the aqueous cleavage of the Ga-O bond of Ga(OH)2(H2O)-OSi(OH)3 (a cluster model of a silicate of Ga) by F⁻, 3 further explicit waters, etchant at 1 mol/L, a path on which the metal first binds the new group by ωB97M-V/SMD//B3LYP-D4 (remark: this method missed its lab check; the change with temperature is unreliable; the metal has fewer neighbors than in many solids, so may react far more easily than its film; the metal may hold too few waters; ωB97M-V's barriers on metals are below measured ones; forms with a further bridge, which can be much lower, were left out) => effective activation Gibbs energy at 80 °C (maximum rise above the lowest preceding minimum, reactants included) 56.9 kJ mol⁻¹, log10 of the per-bond transition state theory rate in s⁻¹ at 80 °C in 1 M etchant 4.4
amorphous In-Ga-Zn oxide (In:Ga:Zn = 2:1:1), Ga atom (bonded to 4 O at 1.82 to 1.90 Å), defect-free, quenched sample 5 by r²SCAN with semicore states (remark: such values missed their lab check; a learned potential made the glass) => C_Q(⁷¹Ga) 22.2 MHz
elementary step Al(CH3)2* + ScBr3* → Al(CH3)2Br* + ScBr2* on Al/Sc-terminated Al3Sc(111) by harmonic transition-state theory on rev-vdW-DF2 (remark: this method missed its lab check on barriers; the saddle is only one stage's, and another may be higher; a lower path, on which other bonds change too, may exist; DFT didn't follow the whole path) => common logarithm of the rate constant of the forward reaction in s⁻¹ per site, at 200 °C and unit coverages 0.4, common logarithm of the rate constant of the forward reaction in s⁻¹ per site, at 300 °C and unit coverages 2.5, common logarithm of the rate constant of the forward reaction in s⁻¹ per site, at 400 °C and unit coverages 3.9, log₁₀(k_−1/s⁻¹), reverse step, per site with θ = 1 for each reacting adsorbate, T = 300 °C 10.3
atomic O adsorbed on diamond(111), with one H on each top C atom, coverage 1.14 per nm² by r²SCAN+rVV10 (remark: the gap nearly closes, so it's sensitive to the cell and method; at best metastable, as a reacted form is lower in r2SCAN+rVV10) => net Bader charge of the adsorbate -0.35 e, VL shift upon adsorption 1.15 eV, modulus of the adsorbate's Hirshfeld-projected spin magnetic moment 1.57 μB